First-principles data

* AlB₂InP₄ (No. 38), -1% uniaxial deformation along [001]: PBEsol energy difference ΔE with respect to the unstrained lattice 0.923 meV/atom, applied uniaxial stress (σ > 0 for tension) -1.754 GPa